{"formula": "CsVCl3", "sg": "P63/mmc", "xc": "r2SCAN+U+rVV10", "quadrupole coupling size (V) [MHz]": 0.363, "highest NQR line (V) [MHz]": 0.078, "field gradient Vzz (Cl) [×10²¹ V/m²]": -6.16, "field gradient's asymmetry (Cl)": 0.45, "quadrupole coupling size (Cl) [MHz]": 12.2, "highest NQR line (Cl) [MHz]": 6.29}